Simulation summary

r²SCAN+rVV10 gives the etch step *AlBr + *Br → AlBr2(g) (the Al is an adatom, and takes Br from the terrace) on NiAl(110) with a terrace Br coverage of 4.3 nm⁻² (0.92 nm² surface cell) an Al-Br separation at the saddle point (bond formed in the reaction) of 2.81 Å, a r(Ni-Br) at the TS, bond broken of 2.72 Å and a lower limit of the imaginary vibrational frequency at the transition state of 47 1/cm.
r²SCAN+rVV10 predicts that the etch step *Al + *OH + HBr(g) → *Al-Br + H2O(g) (HBr turning OH into H2O; once the site has reacted with 1 HBr) on bare α-Al2O3(0001) slab (1.37 nm² surface cell) has a Al-Br distance at the transition state (a bond that the reaction forms) of 2.54 Å, a O-H distance at the transition state (a bond that the reaction forms) of 1.67 Å, a scissile Br–H bond length in the transition structure of 1.52 Å, a O-Al distance at the transition state (a bond that the reaction breaks, shortest of 3) of 1.88 Å and a O-Al distance at the transition state (a bond that the reaction breaks, longest of 3) of 2.58 Å.